Computed values

Crystal  System  Functional  Remark  C_Q (e²qQ/h) of ¹⁷O [MHz]
InGaZnO<sub>4</sub> (amorphous, quench rate = 270 K/ps)  O atom (bonded to 2 In and 2 Zn; 2.67 Å from the defect) at an O vacancy holding one H (charge +1; as H on metal; the missing O was bonded to 2 In and 1 Zn; nearest metals Zn at 1.9 Å, In at 2.1 Å, In at 2.3 Å, Ga at 3.2 Å and Ga at 3.3 Å)  LAK on r2SCAN geometries  such values missed their lab check; a learned potential made the glass  2.93